First-principles data

m-zirconia, Ca replacing Zr, charge -1, spin 1/2, about C1 symmetry, nucleus: Zr with 7 O at 2.03 to 2.31 Å, 4.55 Å from the atom with the most spin
functional: r2SCAN on HSE06 geometries
remark: this charge is never the stable one; the isotropic part is numerically unsure by about 3 MHz; the isotropic part lacks core polarization; in a test radical the isotropic part was over 25% off the all-electron value
isotropic component of the ⁹¹Zr hyperfine tensor: -0.30 MHz

HZO [Pc], complex formed by La replacing Zr and H at an interstitial site, polar orthorhombic phase, Hf and Zr in alternate (001) planes, charge -1, spin 1/2, about C1 symmetry, nucleus: Zr with 7 O at 2.12 to 2.38 Å and 1 H at 2.43 Å, with the most spin
functional: PBEsol on HSE06 geometries
remark: hardly checked against measurements for such a metal; this charge is never the stable one; much of the isotropic part may be the PAW potential's error; the isotropic part is numerically unsure by about 3 MHz; the orbital term is left out, and may be large; the isotropic part lacks core polarization
isotropic component of the ⁹¹Zr hyperfine tensor: 49.7 MHz